Computed values

formula & symmetry & method & average volume per atom [Å^3/atom] \\
\hline
orthorhombic MoPd2 & Immm & PET-MAD-S 1.6 (machine-learned potential) & 15 \\
Zr3TiO8 & P-43m & DFT (PBEsol) & 11 \\